DFT results

We ran transition-state theory on rev-vdW-DF2//r2SCAN+rVV10 on bis(N,N'-diisopropylacetamidinato)manganese adsorbed on methylated amorphous SiO₂ as a model for SiOCH, with 2.8 Si–CH₃ nm⁻² and 1.4 OH nm⁻² (1.45 nm² cell) (remark: not checked against measurements; one patch of a glass that a learned potential made; the slab may have a lower form) and found that its Arrhenius activation energy of molecular desorption at 250 °C is 0.95 eV, its log10 of the first-order rate constant for molecular desorption in s⁻¹ at 150 °C is 8.8, its log10 of the first-order rate constant for molecular desorption in s⁻¹ at 250 °C is 11.0 and its log10 of the first-order rate constant for molecular desorption in s⁻¹ at 350 °C is 12.4.
We ran transition-state theory on r2SCAN+rVV10 on GaCl3 adsorbed on a full inhibitor layer of aniline (bound by aniline + OH* → C6H6N* + H2O; 4.2 per nm²), less one molecule per cell, on amorphous HfO2 with 6.7 OH per nm² (1.19 nm² cell) (remark: not checked against measurements; one patch of a glass that a learned potential made; with estimated vibrations) and found that its Arrhenius activation energy of molecular desorption at 250 °C is 1.19 eV, its log10 of the pre-exponential factor for molecular desorption in s⁻¹ at 250 °C is 17.9, its log10 of the first-order rate constant for molecular desorption in s⁻¹ at 150 °C is 3.7, its log10 of the first-order rate constant for molecular desorption in s⁻¹ at 250 °C is 6.4 and its log10 of the first-order rate constant for molecular desorption in s⁻¹ at 350 °C is 8.2.
We ran transition-state theory on optB88-vdW//r2SCAN+rVV10 on Mo(C6H6)2 adsorbed on a full inhibitor layer of acetylacetone (enol) (bound by Hacac + NH2* → C5H7O2* + NH3; 3.4 per nm²), less one molecule per cell, on amorphous Si3N4 with 4.3 NH2 and 4.3 NH per nm² (1.16 nm² cell) (remark: not checked against measurements; a structure isn't fully relaxed; one patch of a glass that a learned potential made; the slab has a lower form; with estimated vibrations) and found that its Arrhenius activation energy of molecular desorption at 250 °C is 0.80 eV, its log10 of the first-order rate constant for molecular desorption in s⁻¹ at 150 °C is 6.9, its log10 of the first-order rate constant for molecular desorption in s⁻¹ at 250 °C is 8.7 and its log10 of the first-order rate constant for molecular desorption in s⁻¹ at 350 °C is 9.9.
We ran transition-state theory on optB88-vdW//r2SCAN+rVV10 on tricarbonyl(trimethylenemethane)ruthenium adsorbed on a full inhibitor layer of butanethiol (bound by BuSH + OH* → C4H9S* + H2O; 4.1 per nm²), less one molecule per cell, on amorphous MoO3 with 4.1 OH per nm² (a model of molybdenum's native oxide) (1.46 nm² cell) (remark: not checked against measurements; one patch of a glass that a learned potential made; with estimated vibrations) and found that its Arrhenius activation energy of molecular desorption at 250 °C is 0.95 eV, its log10 of the first-order rate constant for molecular desorption in s⁻¹ at 150 °C is 6.3, its log10 of the first-order rate constant for molecular desorption in s⁻¹ at 250 °C is 8.4 and its log10 of the first-order rate constant for molecular desorption in s⁻¹ at 350 °C is 9.9.
When tricarbonyl(cycloheptatriene)molybdenum adsorbed on a full inhibitor layer of ethanol (bound by EtOH → C2H5O* + ½ H2; 6.7 per nm²) on bare W(110) (1.48 nm² cell) is calculated with transition-state theory on r2SCAN+rVV10 (remark: not checked against measurements; with estimated vibrations), the Arrhenius activation energy of molecular desorption at 250 °C is 0.51 eV, the log10 of the pre-exponential factor for molecular desorption in s⁻¹ at 250 °C is 17.9, the log10 of the first-order rate constant for molecular desorption in s⁻¹ at 150 °C is 11.8 and the log10 of the first-order rate constant for molecular desorption in s⁻¹ at 250 °C is 13.0.
We ran transition-state theory on rev-vdW-DF2//r2SCAN+rVV10 on bis(ethylcyclopentadienyl)ruthenium adsorbed on a full inhibitor layer of 1,2,4-triazole (bound by triazole → C2H2N3* + ½ H2; 5.4 per nm²) on bare Cu(111) (1.48 nm² cell) (remark: not checked against measurements; with estimated vibrations) and found that its Arrhenius activation energy of molecular desorption at 250 °C is 0.67 eV, its log10 of the first-order rate constant for molecular desorption in s⁻¹ at 150 °C is 10.3, its log10 of the first-order rate constant for molecular desorption in s⁻¹ at 250 °C is 11.8 and its log10 of the first-order rate constant for molecular desorption in s⁻¹ at 350 °C is 12.8.
We ran transition-state theory on optB88-vdW//r2SCAN+rVV10 on tetrakis(dimethylamido)hafnium adsorbed on a full inhibitor layer of phenol (bound by phenol → C6H5O* + ½ H2; 2.5 per nm²), less one molecule per cell, on Ru(0001) (clean surface) (1.57 nm² cell) (remark: not checked against measurements; with estimated vibrations) and found that its Arrhenius activation energy of molecular desorption at 250 °C is 1.09 eV, its log10 of the first-order rate constant for molecular desorption in s⁻¹ at 150 °C is 6.1, its log10 of the first-order rate constant for molecular desorption in s⁻¹ at 250 °C is 8.6 and its log10 of the first-order rate constant for molecular desorption in s⁻¹ at 350 °C is 10.3.
When tricarbonyl(trimethylenemethane)ruthenium adsorbed on a full inhibitor layer of ethanol (bound by EtOH + OH* → C2H5O* + H2O; 4.5 per nm²) on hydroxylated m-ZrO₂(1̄11) surface (4.5 bridging OH/nm²) (1.33 nm² cell) is calculated with transition-state theory on optB88-vdW//r2SCAN+rVV10 (remark: not checked against measurements; with estimated vibrations), the Arrhenius activation energy of molecular desorption at 250 °C is 0.62 eV, the log10 of the first-order rate constant for molecular desorption in s⁻¹ at 150 °C is 10.4, the log10 of the first-order rate constant for molecular desorption in s⁻¹ at 250 °C is 11.8 and the log10 of the first-order rate constant for molecular desorption in s⁻¹ at 350 °C is 12.8.
We ran transition-state theory on optB88-vdW//r2SCAN+rVV10 on Mo(CO)6 adsorbed on a full inhibitor layer of thiophene (bound by thiophene → C4H3S* + ½ H2; 3.9 per nm²), less one molecule per cell, on bare TiN(100) (1.78 nm² cell) (remark: not checked against measurements; with estimated vibrations) and found that its Arrhenius activation energy of molecular desorption at 250 °C is 1.14 eV, its log10 of the first-order rate constant for molecular desorption in s⁻¹ at 150 °C is 5.3, its log10 of the first-order rate constant for molecular desorption in s⁻¹ at 250 °C is 7.9 and its log10 of the first-order rate constant for molecular desorption in s⁻¹ at 350 °C is 9.7.
We ran transition-state theory on optB88-vdW//r2SCAN+rVV10 on methoxo(methyl)bis(methylcyclopentadienyl)hafnium adsorbed on amorphous InGaZnO4 with 6.9 OH per nm² (1.16 nm² cell) (remark: not checked against measurements; one patch of a glass that a learned potential made; the slab has a lower form) and found that its Arrhenius activation energy of molecular desorption at 250 °C is 1.60 eV, its log10 of the first-order rate constant for molecular desorption in s⁻¹ at 150 °C is 3.1, its log10 of the first-order rate constant for molecular desorption in s⁻¹ at 250 °C is 6.8, its log10 of the first-order rate constant for molecular desorption in s⁻¹ at 350 °C is 9.2 and its log10 of the first-order rate constant for molecular desorption in s⁻¹ at 450 °C is 11.0.
We ran transition-state theory on rev-vdW-DF2//r2SCAN+rVV10 on ethanol adsorbed on wurtzite-structure (B4) CoO(0001) with 5.7 bridging OH per nm², standing in for the native oxide of cobalt (1.40 nm² cell) (remark: not checked against measurements; includes a rearrangement of the surface; this method nearly closes the oxide's gap) and found that its Arrhenius activation energy of molecular desorption at 250 °C is 1.02 eV, its log10 of the first-order rate constant for molecular desorption in s⁻¹ at 150 °C is 4.5, its log10 of the first-order rate constant for molecular desorption in s⁻¹ at 250 °C is 6.9, its log10 of the first-order rate constant for molecular desorption in s⁻¹ at 350 °C is 8.4 and its log10 of the first-order rate constant for molecular desorption in s⁻¹ at 450 °C is 9.5.
We ran transition-state theory on r2SCAN+rVV10 on HfCl4 adsorbed on a full inhibitor layer of trimethoxy(propyl)silane (bound by Si(nPr)(OMe)3 + H* → SiC5H13O2* + CH4O; 2.0 per nm²), less one molecule per cell, on amorphous WO₃ with 4.1 OH/nm² (model of the native oxide on W) (1.46 nm² cell) (remark: not checked against measurements; one patch of a glass that a learned potential made; with estimated vibrations) and found that its Arrhenius activation energy of molecular desorption at 250 °C is 1.60 eV, its log10 of the pre-exponential factor for molecular desorption in s⁻¹ at 250 °C is 17.8, its log10 of the first-order rate constant for molecular desorption in s⁻¹ at 150 °C is -1.3, its log10 of the first-order rate constant for molecular desorption in s⁻¹ at 250 °C is 2.4 and its log10 of the first-order rate constant for molecular desorption in s⁻¹ at 350 °C is 4.8.
We ran transition-state theory on optB88-vdW//r2SCAN+rVV10 on (cyclopentadienyl)tris(dimethylamido)hafnium adsorbed on Ir(111) (clean surface) (1.02 nm² cell) (remark: not checked against measurements; crowded by its periodic images; the adsorbed molecule has a nearly broken bond) and found that its Arrhenius activation energy of molecular desorption at 250 °C is 3.06 eV, its log10 of the first-order rate constant for molecular desorption in s⁻¹ at 150 °C is -13.9, its log10 of the first-order rate constant for molecular desorption in s⁻¹ at 250 °C is -6.9, its log10 of the first-order rate constant for molecular desorption in s⁻¹ at 350 °C is -2.2 and its log10 of the first-order rate constant for molecular desorption in s⁻¹ at 450 °C is 1.2.
When bis(ethylcyclopentadienyl)ruthenium adsorbed on a full inhibitor layer of (dimethylamino)trimethylsilane (bound by SiMe3(NMe2) + H* → SiC3H9* + C2H7N; 2.5 per nm²), less one molecule per cell, on a-Si₂N₂O (NH₂: 1.7 nm⁻², OH: 3.4 nm⁻², NH: 3.4 nm⁻²) (1.18 nm² cell) is calculated with transition-state theory on ωB97M-V//r2SCAN+rVV10 (remark: not checked against measurements; one patch of a glass that a learned potential made; the slab has a lower form; with estimated vibrations), the Arrhenius activation energy of molecular desorption at 250 °C is 0.80 eV, the log10 of the first-order rate constant for molecular desorption in s⁻¹ at 150 °C is 8.7, the log10 of the first-order rate constant for molecular desorption in s⁻¹ at 250 °C is 10.5 and the log10 of the first-order rate constant for molecular desorption in s⁻¹ at 350 °C is 11.7.
We ran transition-state theory on ωB97M-V//r2SCAN+rVV10 on Si2H6 adsorbed on Ge(100)-(2×1) with H-Ge-Ge-H surface dimers (one H per dimer atom) (1.28 nm² cell) (remark: not checked against measurements) and found that its Arrhenius activation energy of molecular desorption at 250 °C is 0.40 eV, its log10 of the first-order rate constant for molecular desorption in s⁻¹ at 150 °C is 10.7, its log10 of the first-order rate constant for molecular desorption in s⁻¹ at 250 °C is 11.7, its log10 of the first-order rate constant for molecular desorption in s⁻¹ at 350 °C is 12.3 and its log10 of the first-order rate constant for molecular desorption in s⁻¹ at 450 °C is 12.7.
We ran transition-state theory on optB88-vdW//r2SCAN+rVV10 on MoO2Cl2 adsorbed on a full inhibitor layer of butanethiol (bound by BuSH → C4H9S* + ½ H2; 5.9 per nm²), less one molecule per cell, on Mo(110) (clean surface) (1.54 nm² cell) (remark: not checked against measurements; it binds more strongly between the inhibitors; the adsorbed precursor is ionized, so this holds only at about one per cell; with estimated vibrations) and found that its Arrhenius activation energy of molecular desorption at 400 °C is 0.78 eV, its log10 of the first-order rate constant for molecular desorption in s⁻¹ at 250 °C is 8.9, its log10 of the first-order rate constant for molecular desorption in s⁻¹ at 400 °C is 10.6 and its log10 of the first-order rate constant for molecular desorption in s⁻¹ at 550 °C is 11.6.
When MoO2Cl2 adsorbed on bare WC(0001), ending in W (0.88 nm² cell) is calculated with transition-state theory on rev-vdW-DF2//r2SCAN+rVV10 (remark: not checked against measurements; a bond of the adsorbed molecule is much longer than in the gas; a lower, reacted state exists; a structure isn't fully relaxed), the Arrhenius activation energy of molecular desorption at 250 °C is 3.97 eV, the log10 of the first-order rate constant for molecular desorption in s⁻¹ at 150 °C is -29.1, the log10 of the first-order rate constant for molecular desorption in s⁻¹ at 250 °C is -20.1, the log10 of the first-order rate constant for molecular desorption in s⁻¹ at 350 °C is -13.9 and the log10 of the first-order rate constant for molecular desorption in s⁻¹ at 450 °C is -9.5.
When H2 adsorbed on Si(100)-(2×1), with one H on each dimer atom, carrying the product of Mo(C6H6)2 → Mo(C6H6)* + C6H6 (1.18 nm² cell) is calculated with transition-state theory on rev-vdW-DF2//r2SCAN+rVV10 (remark: not checked against measurements; a bond of the adsorbed molecule is much longer than in the gas; the precursor's own reaction is doubtful), the Arrhenius activation energy of molecular desorption at 250 °C is 0.60 eV, the log10 of the first-order rate constant for molecular desorption in s⁻¹ at 150 °C is 8.4, the log10 of the first-order rate constant for molecular desorption in s⁻¹ at 250 °C is 9.8, the log10 of the first-order rate constant for molecular desorption in s⁻¹ at 350 °C is 10.7 and the log10 of the first-order rate constant for molecular desorption in s⁻¹ at 450 °C is 11.3.
When H2 adsorbed on amorphous Ta2O5 with 4.7 OH per nm², carrying the product of O-H* + Mo(NMe2)4 → O-Mo(NMe2)3* + HNMe2 (with further changes of bonds) (1.27 nm² cell) is calculated with transition-state theory on r2SCAN+rVV10 (remark: not checked against measurements; one patch of a glass that a learned potential made; the precursor's own reaction is doubtful; the slab has a lower form), the Arrhenius activation energy of molecular desorption at 250 °C is 0.05 eV, the log10 of the pre-exponential factor for molecular desorption in s⁻¹ at 250 °C is 13.5, the log10 of the first-order rate constant for molecular desorption in s⁻¹ at 150 °C is 12.9, the log10 of the first-order rate constant for molecular desorption in s⁻¹ at 250 °C is 13.0, the log10 of the first-order rate constant for molecular desorption in s⁻¹ at 350 °C is 13.1 and the log10 of the first-order rate constant for molecular desorption in s⁻¹ at 450 °C is 13.1.
We ran transition-state theory on optB88-vdW//r2SCAN+rVV10 on bis(ethylcyclopentadienyl)ruthenium adsorbed on Si₀.₅Ge₀.₅(100) with OH on the Si end and H on the Ge end of each dimer, placed on alternate sides of the row (1.22 nm² cell) (remark: not checked against measurements; one random arrangement of the alloy) and found that its Arrhenius activation energy of molecular desorption at 250 °C is 1.03 eV, its log10 of the first-order rate constant for molecular desorption in s⁻¹ at 150 °C is 5.2, its log10 of the first-order rate constant for molecular desorption in s⁻¹ at 250 °C is 7.6, its log10 of the first-order rate constant for molecular desorption in s⁻¹ at 350 °C is 9.1 and its log10 of the first-order rate constant for molecular desorption in s⁻¹ at 450 °C is 10.2.
We ran transition-state theory on HSE06-D3(BJ)//r2SCAN+rVV10 on MoO2Cl2 adsorbed on a full inhibitor layer of butylsilane (bound by SiH3(nBu) + H* → SiC4H11* + H2; 2.7 per nm²) on amorphous Al2O3 with 7.2 OH per nm² (1.11 nm² cell) (remark: not checked against measurements; one patch of a glass that a learned potential made; the slab has a lower form; with estimated vibrations) and found that its Arrhenius activation energy of molecular desorption at 400 °C is 0.91 eV, its log10 of the first-order rate constant for molecular desorption in s⁻¹ at 250 °C is 9.4, its log10 of the first-order rate constant for molecular desorption in s⁻¹ at 400 °C is 11.4 and its log10 of the first-order rate constant for molecular desorption in s⁻¹ at 550 °C is 12.6.
When tetrakis(dimethylamido)hafnium adsorbed on a full inhibitor layer of aniline (bound by aniline → C6H6N* + ½ H2; 3.0 per nm²), less one molecule per cell, on bare Rh(111) (0.99 nm² cell) is calculated with transition-state theory on rev-vdW-DF2//r2SCAN+rVV10 (remark: not checked against measurements; its electronic state is in doubt; r2SCAN+rVV10's magnetism here may be an artefact; with estimated vibrations), the Arrhenius activation energy of molecular desorption at 250 °C is 1.20 eV, the log10 of the first-order rate constant for molecular desorption in s⁻¹ at 150 °C is 9.4 and the log10 of the first-order rate constant for molecular desorption in s⁻¹ at 250 °C is 12.2.
We ran transition-state theory on optB88-vdW//r2SCAN+rVV10 on H2O adsorbed on a full inhibitor layer of trimethoxy(propyl)silane (bound by Si(nPr)(OMe)3 → SiC6H15O3* + ½ H2; 1.8 per nm²) on Pt(111) (clean surface) (1.67 nm² cell) (remark: r2SCAN+rVV10 missed its lab check on layers' densities and losses) and found that its Arrhenius activation energy of molecular desorption at 250 °C is 0.42 eV, its log10 of the first-order rate constant for molecular desorption in s⁻¹ at 150 °C is 10.7, its log10 of the first-order rate constant for molecular desorption in s⁻¹ at 250 °C is 11.6, its log10 of the first-order rate constant for molecular desorption in s⁻¹ at 350 °C is 12.3 and its log10 of the first-order rate constant for molecular desorption in s⁻¹ at 450 °C is 12.7.
We ran transition-state theory on rev-vdW-DF2//r2SCAN+rVV10 on MoF6 adsorbed on hydroxylated rutile SnO₂(110) (4.7 terminal and 4.7 bridging OH per nm²) (1.29 nm² cell) (remark: not checked against measurements; includes a surface proton's move; sensitive to the slab's thickness) and found that its Arrhenius activation energy of molecular desorption at 250 °C is 0.79 eV, its log10 of the first-order rate constant for molecular desorption in s⁻¹ at 150 °C is 8.0, its log10 of the first-order rate constant for molecular desorption in s⁻¹ at 250 °C is 9.8, its log10 of the first-order rate constant for molecular desorption in s⁻¹ at 350 °C is 11.1 and its log10 of the first-order rate constant for molecular desorption in s⁻¹ at 450 °C is 11.9.